Calculated properties

Task: estimate the GGA-PBEsol result for In2GaPBi2 (I-4m2, #119) (on the lattice of In2GaPSb2).
Answer: elastic stiffness constant C44 24.63 GPa, Voigt-Reuss-Hill Poisson ratio ν_VRH 0.359, polycrystalline longitudinal sound velocity 3.493 km/s, polycrystalline transverse sound velocity 1.637 km/s and Debye temperature Θ_D from the average sound velocity 177.8 K